* Sc2YInAl2N6 [P1]: r2SCAN formation enthalpy -1.47 eV/atom
* Sc2AlInN4 [P2/m], titanium incorporated on the aluminum sublattice, on 1 of 4 sublattice sites: optB88-vdW (remark: doubtful) net magnetic moment of the simulation cell (spin only) 0.092 Bohr magnetons, largest local magnetic moment (spin contribution) 0.052 Bohr magnetons
* GeSi2C2Sn [P3m1], gallium incorporated on the germanium sublattice, 25% Ga doping: PBE density of states within about 0.4 eV of the Fermi energy 0.129 states/eV per atom
* WSeTe, neutral selenium-on-tellurium antisite defect in a sheet, 36-atom simulation cell, with respect to the elemental phases: PBEsol ΔE_f -0.77 eV
* B3PSb2 [P3m1], neutral Sb vacancy (site 1 of 2), under +1% of biaxial strain in the (0001) plane ({111} on the underlying cubic axes), 54-atom cell: PBEsol+D3(BJ) net magnetic moment of the simulation cell (spin only) 0.991 Bohr magnetons, largest local magnetic moment (spin contribution) 0.140 Bohr magnetons
* ZrTi3Si8 [Amm2]: AM05 density of states within about 0.4 eV of the Fermi energy 0.296 states/eV per atom
* Si4CGe3 [Amm2], P substituting for C, 1 in 4: optB88-vdW density of states within about 0.4 eV of the Fermi energy 0.135 states/eV per atom
* In2GaAs2Sb [Cm], (010) surface, 8.6 Å film: HSE06 ionization potential 5.14 eV